Computed values

Formula & Case & Theory & Remark & Quadrupole coupling C_Q of ¹¹⁵In [MHz] \\
\hline
low-density non-crystalline InGaZnO$_{4}$ (mass density 4.75 g/cm³) & In atom (bonded to 6 O at 2.14 to 2.29 Å), melt-quench model no. 8, without defects & LAK on r2SCAN geometries & such values missed their lab check, which had only other elements; a learned potential made the glass; the sign means little, as η is near 1 & -135 \\